Formula & Space group & Case & Functional & Remark & Result \\
\hline
wurtzite ZnO & P63mc & interstitial N, charge +1, 2 unpaired electrons & r²SCAN & rough, as an atom is too loosely held to be harmonic & spring constant for stretching between nitrogen and the closest oxygen atom 54.5 eV/Å²; longitudinal force constant Φ$_{L}$(N–Zn) for the 2 Zn atoms nearest to N 3.7 eV/Å² \\
bixbyite indium sesquioxide & - & point defect N$_{i}$, charge +3 & HSE06 & rough, as an atom is too loosely held to be harmonic & N–O bond-stretching force constant k (2 closest O among the neighbours of N and of its original site) 45.7 eV/Å²; radial force constant for the 3rd to 4th shortest N–O contacts (counting O atoms neighbouring N or its unrelaxed site) 1.4 eV/Å² \\